At the hybrid DFT (HSE06) level, BeSi3H6 in P-1 shows a calculated smallest direct gap of 3.20 eV.